DFT results

Q: What does BEEF-vdW give for Cu9In2Ge (P4/mmm) (-1% biaxial strain in the (110) plane)?
A: The volume is 14.1 Å³/atom.

Q: What does mTASK give for monoclinic AgCd$_{2}$AlSe$_{4}$ (Cm)?
A: The electron effective mass is 0.20 m_e.

Q: What does r2SCAN give for tetragonal Ta$_{2}$Ru$_{4}$CoNi (P4/mmm) (-1% uniaxial strain along [001])?
A: The theoretical band gap is 0.00 eV.

Task: estimate the HSE06 result for triclinic C$_{4}$H$_{12}$I$_{4}$N$_{2}$ (P$\bar{1}$).
Answer: theoretical smallest direct gap 2.949 eV

Task: estimate the HSE06 result for MgBeZn2Se4 (Ama2).
Answer: energy relative to the I-42m order 10.54 meV/atom

Task: estimate the PBEsol result for LaCuP (P63/mmc).
Answer: volume 19.3 Å³/atom

Task: estimate the r²SCAN+SOC result for VRe8 (I4/mmm).
Answer: volume 14.6 Å³/atom

Task: estimate the PBEsol result for RbK2P (Pm-3m).
Answer: volume 39.0 Å³/atom